Computed values

N-covered Cu(111) at a coverage of 4.6 N atoms/nm², starting from the clean surface, reaction N(g) → N(surface), surface area of 0.66 nm² per cell by rev-vdW-DF2//r2SCAN+rVV10 (remark: r2SCAN+rVV10 missed its lab check; a rebuilt layer, which a real surface needn't reach) → mean ΔE_rxn from zero up to this coverage -4.01 eV
S-covered Al(110) at a coverage of 13.3 S atoms/nm², starting from the clean surface, reaction H2S(g) → S(surface) + H2(g), surface area of 0.90 nm² per cell by RPBE//r2SCAN+rVV10 (remark: r2SCAN+rVV10 missed its lab check; a rebuilt layer, which a real surface needn't reach) → mean ΔE_rxn from zero up to this coverage -1.42 eV
silicon (100)-(2×1) with a single hydrogen on each dimer atom, after adsorbing 0.8 HCl per square nanometre, reaction HCl(g) → HCl(surface, split or whole), surface area of 1.18 nm² per cell by HSE06//r2SCAN+rVV10 (remark: r2SCAN+rVV10 missed its lab check on metals; a rebuilt layer, which a real surface needn't reach) → mean ΔE_rxn from zero up to this coverage -0.77 eV